According to HSE06, a defect pair of B on the Si site and Mg on the Si site in 4H-SiC (4H polytype, charge +1, spin 1, on the quasi-cubic site of Si and the quasi-cubic site of Si, about C1 symmetry, nucleus: C with 3 Si at 1.85 to 1.87 Å and 1 Mg at 2.21 Å, 3.36 Å from the atom with the most spin) has a principal ¹³C hyperfine coupling constant of smallest magnitude of 6.37 MHz, a ¹³C hyperfine tensor eigenvalue with the second-largest absolute value of 7.30 MHz, a ¹³C hyperfine tensor eigenvalue with the largest absolute value of 59.2 MHz and a core contribution to A_iso(¹³C) of -20.3 MHz. According to HSE06, a defect pair of substitutional Al and substitutional S in cubic diamond (C) (charge 0, spin 1/2, about Cs symmetry, nucleus: C with 4 C at 1.48 to 1.55 Å, 2.64 Å from the atom with the most spin, mean of 2 alike) has a principal ¹³C hyperfine coupling constant of smallest magnitude of 6.11 MHz, a ¹³C hyperfine tensor eigenvalue with the second-largest absolute value of 6.63 MHz, a ¹³C hyperfine tensor eigenvalue with the largest absolute value of 15.1 MHz and a core contribution to A_iso(¹³C) of -1.11 MHz.